Simulation summary

## SrO2 (I4/mmm), on the lattice of BaO2
PBEsol results
remark: doubtful
effective mass of electrons: 0.65 m₀

## NaAg4I5 (C2/m)
PBE results
remark: doubtful
effective mass of electrons: 0.34 m₀

## MgCd<sub>2</sub>Zn<sub>2</sub>S<sub>5</sub> (No. 160), at 2 GPa
rVV10+U results
effective mass of electrons: 0.17 m₀

## YSc<sub>3</sub>InN<sub>5</sub> (No. 160)
AM05 results
effective mass of electrons: 0.35 m₀

## moschelite (HgI) (I4/mmm), at 2 GPa
rev-vdW-DF2 results
effective mass of electrons: 0.15 m₀

## In<sub>2</sub>GaAl<sub>2</sub>N<sub>5</sub> (No. 160)
LDA results
effective mass of electrons: 0.15 m₀

## Ba<sub>2</sub>SbTaO<sub>6</sub> (No. 225)
LDA results
effective mass of electrons: 0.74 m₀

## Zr2GeSiO8 (P3), -1.5% uniaxial strain along [11-20]
PBEsol results
effective mass of electrons: 0.79 m₀

## TaVMoO<sub>8</sub> (No. 8), +2% uniaxial strain along [001], other dimensions held
PBEsol results
effective mass of electrons: 1.18 m₀

## SnSiO4 (F-43m)
PBE results
effective mass of electrons: 0.47 m₀

## 2H-silicon carbide, -0.75% uniaxial strain along [11-20]
PBEsol results
effective mass of electrons: 0.35 m₀
experiment: unstrained SiC (alpha, wurtzite, P63mc): electron mass 0.6 m_e (300 K)

## hexagonal sodium antimonide, +1.5% biaxial strain in the (0001) plane, other dimensions held
r2SCAN results
effective mass of electrons: 0.11 m₀

## SiO<sub>2</sub> (silica) (No. 46), +1.6% biaxial strain in the (001) plane, other dimensions held
PBEsol results
effective mass of electrons: 0.61 m₀
experiment: SiO2 (amorphous): electron mass 0.5 m_e (film, tunnelling effective mass, thermally grown thin oxide, Fowler-Nordheim tunnelling)

## Pb<sub>3</sub>ZrTi<sub>2</sub>O<sub>9</sub> (No. 123)
PBEsol results
effective mass of electrons: 0.72 m₀

## Al<sub>2</sub>PAs (No. 160)
PBEsol results
effective mass of electrons: 0.32 m₀

## Sn<sub>5</sub>ZnO<sub>6</sub> (No. 25)
GLLB-SC results
effective mass of electrons: 0.43 m₀

## TiSi<sub>2</sub>O<sub>6</sub> (No. 21), at 2 GPa
LDA results
remark: doubtful
effective mass of electrons: 2.62 m₀

## Ca<sub>2</sub>InTaO<sub>6</sub> (No. 123)
r2SCAN+rVV10 results
remark: doubtful
effective mass of electrons: 0.46 m₀

## NaScHf2O6 (I-42m)
PBE results
remark: doubtful
effective mass of electrons: 4.45 m₀

## GeBi<sub>3</sub>SbS<sub>7</sub> (No. 156)
PBEsol results
effective mass of electrons: 0.23 m₀

## Sn<sub>2</sub>S<sub>3</sub>Se (No. 156)
PBE+D3(BJ) results
effective mass of electrons: 0.36 m₀

## In<sub>2</sub>PI (No. 187)
PBE+D2 results
remark: doubtful
effective mass of electrons: 1.58 m₀

## Al<sub>4</sub>SbAs<sub>3</sub> (No. 215), -3% uniaxial strain along [001]
SCAN results
effective mass of electrons: 0.18 m₀

## HfZrO4 (P-4m2)
PBE results
effective mass of electrons: 0.91 m₀

## SrAl2HfO6 (I-42m), on the lattice of BaAl2HfO6
PBEsol results
effective mass of electrons: 1.27 m₀

## In6AlAs7 (I-4m2), on the lattice of In6AlP7
LDA results
effective mass of electrons: 0.04 m₀

## GaAlN<sub>2</sub> (No. 156)
PBEsol results
effective mass of electrons: 0.24 m₀

## TiO2 (P3121), +1% uniaxial strain along [0001]
WC results
effective mass of electrons: 1.15 m₀
experiment: unstrained TiO2 (anatase, I41/amd): electron mass 1 m_e (approximate)

## cubic aluminum phosphide, +1.2% uniaxial strain along [110]
r2SCAN results
remark: doubtful: the result may have an error that comes from the set-up or the analysis
effective mass of electrons: 0.34 m₀

## M'-type yttrium tantalate
PBE results
effective mass of electrons: 1.72 m₀

## ZnPb<sub>3</sub>O<sub>4</sub> (No. 99), -0.5% uniaxial strain along [100]
r2SCAN+rVV10 results
effective mass of electrons: 0.46 m₀

## LiNbO3-type manganese titanate, at 2.5 GPa
r2SCAN results
effective mass of electrons: 1.74 m₀